First-principles data

transition-state theory on r2SCAN+rVV10 run on amorphous SiO2 with 4.1 OH/nm², MoO2Cl2 adsorbed on a full inhibitor layer of trimethoxy(phenyl)silane (bound by SiPh(OMe)3 + H* → SiC8H11O2* + CH4O; 2.1 per nm²), less one molecule per cell,, 1.45 nm² slab cell, gas phase at 10 Pa (remark: not checked against measurements; one patch of a glass that a learned potential made; the reference layer relaxed to a lower form; the slab has a lower form; with estimated vibrations) finished: log10 of the equilibrium fractional coverage of the molecular (non-dissociated) precursor state at 400 °C, ignoring its reactions = -6.5
r2SCAN+rVV10 run on β-Si3N4(0001) with 6.0 × 10¹⁴ NH2/cm² and 6.0 × 10¹⁴ NH/cm², etch step (*N)2(*NH)Si(CH3) + HF(g) + H2O(g) → (*N)2(*NH)SiF + CH4(g) + H2O(g) (HF replacing CH3, with H2O as the proton's relay), 1.50 nm² slab model finished: E_HOMO (slab, before reaction, vs. vacuum) = -4.31 eV, lowest unoccupied level of the slab relative to the vacuum level before reaction = -0.57 eV, vacuum-aligned highest occupied level of the product slab, free of gaseous products = -4.51 eV, lowest unoccupied energy level of the slab relative to vacuum after the reaction step and removal of any gaseous product = -0.61 eV
PBEsol on r2SCAN+rVV10 geometries run on m-Hf0.5Zr0.5O2 (-111) slab in vacuum (P21/c, 6 cation layers), Hf and Zr in alternate planes, bare, doped with 1 Si for Hf per 44 Å² cell, dopants in the outermost cation layer (remark: the same calculation in r2SCAN+rVV10 missed its lab check) finished: segregation energy relative to the film center (negative = favorable) = -1.077 eV per Si
r2SCAN ΔSCF run on BN (space group F-43m), interstitial H, charge +1, atom: B with 1 H at 1.40 Å and 3 N at 1.46 to 1.51 Å, 1.4 Å from the defect (remark: such values missed their lab check, which had only other elements) finished: ΔEB(B 1s) relative to the perfect crystal = 1.79 eV, B 1s BE shift due to initial-state effects, relative to the perfect lattice = 1.88 eV, final-state contribution to the B 1s core-level shift relative to the perfect crystal = -0.09 eV
HSE06 run on tetragonal ZrO2, Fe at an interstitial site (remark: a lower state may be missing; less sure for a partly filled d or f shell; the host's gap may be too narrow; this method missed its lab check) finished: charge-state transition level (3+/5+) referenced to the VBM = 1.84 eV, charge-state transition level (3+/5+) under the CBM = 3.90 eV, charge-state transition level (2+/3+) referenced to the VBM = 2.42 eV, charge-state transition level (2+/3+) under the CBM = 3.32 eV, charge-state transition level (+/2+) referenced to the VBM = 3.40 eV, charge-state transition level (+/2+) under the CBM = 2.34 eV
PBEsol run on TiSi2 (space group Cmcm), antisite disorder, long-range order parameter 0.75, where 1 is ordered and 0 random finished: density of states at the Fermi level = 0.42 states/(eV atom), per-atom energy increase over the pristine crystal = 0.221 eV atom⁻¹
HSE06 on r2SCAN geometries run on amorphous InGaZnO4 of low density (5.24 g/cm³), O atom (neighbours Ga at 1.93 Å (which has 4 O), Zn at 1.97 Å (4 O), Zn at 2.01 Å (4 O), In at 2.33 Å (4 O); 3.27 Å from the defect) at an O vacancy holding one H (charge 0; as H on metal; the missing O was bonded to 1 In, 1 Ga and 1 Zn; nearest metals Ga at 1.9 Å, Zn at 2.3 Å, In at 2.3 Å, Zn at 2.7 Å and In at 3.2 Å) (remark: a learned potential made the glass; it may ionize in a larger cell; this form is never the stable one in HSE06) finished: Ns↑ − Ns↓ in the atom's PAW sphere = 0.014 electrons, p contribution to the atom's net spin in its projector augmented-wave (PAW) sphere = 0.064 electrons
r2SCAN ΔSCF on r2SCAN+rVV10 geometries run on unpassivated silicon (100) in the p(2×2) tilted-dimer structure, C atom (in C3H9OSi; bonded to 3 H and Si; one of 3 alike) of reacted SiMe3(OMe) (split into C3H9OSi (on Si) and CH3 (on Si)), areal coverage of 0.85 per square nanometer (remark: its lab check passed, but had no case like this; other products may be lower) finished: C 1s core ionization energy (relative to the vacuum level of the surface with no adsorbate, calibrated using one experimental peak) = 289.15 eV
LC-ωPBE-D3(BJ)/SMD//B3LYP-D4 with no outer waters run on aqueous conversion of [Bi(NH3)2(OH)(H2O)3]²⁺ (roughly octahedral, singlet) to [Bi(NH3)2(OH)(H2O)]²⁺ (seesaw, singlet), water in the balanced reaction taken as liquid (remark: not checked against measurements) finished: ΔG° at 25 °C = -3.1 kJ mol⁻¹
optB88-vdW//rev-vdW-DF2 run on reaction of adsorbed cyclo[C(CHCH2)CHCHCHCHCH] with adsorbed O to adsorbed cyclo[C(CHCH)CHCHCHCHCH] and OH on Mo(321) (remark: not checked against measurements) finished: reaction energy with each species adsorbed separately = 0.59 eV
RPBE on rescaled r2SCAN geometries run on AlRu (space group Pm-3m), N diffusing interstitially (remark: not checked against measurements) finished: classical energy barrier to three-dimensional migration (no ZPE) = 1.70 eV, ZPE-corrected 3D migration barrier (ZPE from r2SCAN) = 1.67 eV
PBEsol at r2SCAN's lattice run on α-Al2O3 (space group R-3c), C on O's site next to interstitial H, charge +3, C1 symmetry finished: bond length r(C–H) in the defect centre = 1.084 Å
r2SCAN+rVV10//rev-vdW-DF2 run on the reaction cyclo[C(CH3)(O)CHCHCHCH]* → (MeCp)* + O* on Ir(111) (remark: not checked against measurements) finished: reaction energy with each species adsorbed separately = -0.48 eV
PBE0-D3(BJ) run on gas-phase reaction GaF3 → GaF2 + F (remark: not checked against measurements) finished: bond dissociation enthalpy (BDE) at 298 K = 483.6 kJ mol⁻¹, ΔS(298 K, 1 bar) for the reaction = 145 J/(mol K)
r2SCAN+rVV10 run on vacancy-compensated Zr-doped rocksalt AlN (Zr on 6.25% and vacancies on 2.08% of all cation sites), zero pressure, one Al44Zr3N48 SQS (remark: this method missed its lab check) finished: ΔE relative to wurtzite = 249.1 meV per formula unit
r2SCAN+rVV10 run on HfO2:Sr (3.12 cat%) in the monoclinic P21/c phase with compensating V_O on 1.56% of sites, zero pressure, one Hf31SrO63 SQS (remark: not checked against measurements) finished: energy relative to the polar orthorhombic Pca2_1 phase = -31.2 meV per formula unit
HSE06+rVV10 on r2SCAN+rVV10 geometries run on lone antimony atom on a free-standing one-layer 1H-WSe2 membrane with a small pore of two neighbouring missing Se columns, adatom binding site, substrate supercell of 77 atoms finished: HOMO energy referenced to vacuum at the atom-bearing face = -5.47 eV, lowest unoccupied eigenvalue aligned to the electrostatic vacuum potential on the atom's side = -4.87 eV
HSE06 ΔSCF on r2SCAN geometries run on a-In–Ga–Zn–O with cation ratio In:Ga:Zn = 3:1:1, O atom (neighbours Ga at 1.82 Å (which has 5 O), Zn at 1.93 Å (4 O), In at 2.11 Å (5 O); 2.78 Å from the defect) at an O vacancy (charge +2; the missing O was bonded to 2 In and 1 Zn; nearest metals In at 2.6 Å, In at 2.6 Å, Zn at 2.9 Å, Ga at 3.1 Å and In at 3.5 Å) (remark: not checked against measurements; a learned potential made the glass; includes a lasting rearrangement of the glass; without the cell's charged background, about 0.2 eV higher per unit of positive charge) finished: EB(O 1s) − ⟨EB(O 1s, defect-free film)⟩ = -0.34 eV
LDA run on Cd-doped wurtzite ZnO with Cd on 25% of cation sites, (0001) film, -2% epitaxial strain, one Zn36Cd12O48 SQS supercell (remark: not checked against measurements; the gap is narrow, which makes responses unsure) finished: thickness-mode electromechanical coupling coefficient kt² = 5.5 %
r2SCAN run on Os (space group P63/mmc), I2 stacking fault on (0001), under 3% compressive strain along the plane's normal, counting the work against that constant stress (remark: rough) finished: normal displacement across the fault (positive for expansion) = 0.08 Å
r2SCAN+rVV10 run on EtOH adsorbed on 4H-SiC(0001), with one H on each top Si atom, non-dissociative adsorption, θ = 1.02 nm⁻² finished: distortion energy of the surface on adsorption = 0.00 eV, deformation energy of the adsorbate = 0.00 eV, interaction energy between the distorted adsorbate and distorted surface = -0.22 eV, non-local dispersion part of the adsorption energy = -0.16 eV
PBEsol (partly with r2SCAN force constants) + T-matrix run on zinc-blende InAs (space group F-43m), Zn on the In site, net charge -1 e (remark: not checked against measurements; the defect's scattering is probably a little low; a weak resonance can come from the cell's size; the change in the bonds probably reaches beyond the atoms calculated; the host's gap nearly or wholly closes in this functional) finished: phonon-scattering resonance frequency f_res = 2.2 THz
r2SCAN run on ZrO2 (polar orthorhombic, Pca2_1) with La on 6.25% of cation sites and O-site vacancies of which 1.56% of O sites are compensating and 1.56% uncompensated, unstressed, one Zr30La2O62 SQS, uniform polarization inversion, polar → tetragonal → reversed polar (remark: the same calculation in r2SCAN+rVV10 missed its lab check; an electronic state is unsure; real films switch at far lower fields) finished: intrinsic coercive field for forward switching, from the steepest slope of the energy path = 27.4 MV/cm, Ec (intrinsic, max. path slope, backward) = 4.0 MV/cm
rev-vdW-DF2 run on Ge(100)-(2×1), with one OH and one H on each dimer, and every OH on the same side of the row, band of the bend of GeH bonded to three Ge (the higher in wavenumber of 2 such; one mode per cell) at the reacting site after the step O-H* + Hf(NMe2)4 → O-Hf(NMe2)3* + HNMe2, 1.3 nm² cell (remark: not checked against measurements; the product may have lower forms) finished: IR intensity per cell from the dynamic dipole normal to the surface = 0.8 km/mol
r2SCAN+rVV10 run on Pt_3 cluster supported on a MoS2 monolayer, energetically preferred flat adsorption geometry finished: minimum Pt–Pt distance within the cluster = 2.79 Å, d_min(S_surf) = 2.23 Å, cluster charge by Bader (QTAIM) partitioning = 0.11 e, μ_spin(cluster), Hirshfeld = 0.0 μB, cluster–support adhesion energy, E_adh (gas-phase cluster fixed in the adsorbed geometry as reference, positive for binding) = 4.58 eV
r2SCAN+rVV10 run on (10-14) surface of MnCl2, reaction Mn* + 2 Cl* + 2 CO(g) → Mn vacancy + MnCl2(CO)2(g) at a top Mn atom (originally bonded to 5 Cl), A = 1.58 nm² per surface cell (remark: not checked against measurements; another spin state is close in energy) finished: overall reaction energy, normalised to the number of atoms removed = 1.91 eV
rev-vdW-DF2 run on AlH(N(CH3)3)* dissociation to Al(N(CH3)3)* and H* on the Pt(111) surface (remark: the saddle is mainly another motion than the bond's breaking) finished: r(Al···H) of the scissile bond in the transition structure = 1.63 Å, absolute value of the transition-state imaginary frequency, frozen slab = 135 cm⁻¹, net QTAIM charge on the adsorbate in the transition state = 1.54 e, E_ZPE(TS) − E_ZPE(IS) = -0.02 eV
scalar-relativistic r2SCAN run on an isolated pair of neutral Li and Cl atoms, lowest electronic state found, the interaction energy over the bare nuclei's repulsion (remark: not checked against measurements) finished: V(r)/[Z₁Z₂e²/(4πε₀r)] at a separation of 0.05 Å = 0.712, V(r)/[Z₁Z₂e²/(4πε₀r)] at a separation of 0.07 Å = 0.637, V(r)/[Z₁Z₂e²/(4πε₀r)] at a separation of 0.1 Å = 0.543, V(r)/[Z₁Z₂e²/(4πε₀r)] at a separation of 0.125 Å = 0.478, V(r)/[Z₁Z₂e²/(4πε₀r)] at a separation of 0.15 Å = 0.426, V(r)/[Z₁Z₂e²/(4πε₀r)] at a separation of 0.2 Å = 0.348
r2SCAN+rVV10 on rescaled rev-vdW-DF2 geometries run on substitutional B at a site 4.3 Å below the Rh(111) surface, B moves off-site on relaxation (remark: the same calculation in rev-vdW-DF2 missed its lab check on pure metals; the slab may have a lower magnetic state) finished: ΔE for host + BH3(g) → host with B in place of one Rh + 3/2 H2(g) + Rh(s) = 0.26 eV
ωB97M-V//ωB97X-D3(BJ) run on the gas-phase dissociation HfCl(OH)⁺ → HfCl⁺ + OH (remark: not checked against measurements; spin-contaminated) finished: 0 K dissociation energy = 5.57 eV
r2SCAN run on monoclinic HfO2 (space group P21/c), F on O's site, charge +1, at a 3-fold site of O, C1 symmetry finished: interatomic distance d_F–Hf from the defect F, averaged over 2 adjacent Hf atoms = 2.166 Å, total magnetic moment (spin contribution) = 0 μB
ωB97M-V//ωB97X-D3(BJ) run on gas-phase dissociation Fe(C4H6)(CO)3⁻ (rearranged) → Fe(CO)3⁻ + 1,3-C4H6, ligand: butadiene (remark: not checked against measurements; the double hybrid and the other functionals disagree; a ground state's spin is unsure) finished: 0 K dissociation energy = 1.63 eV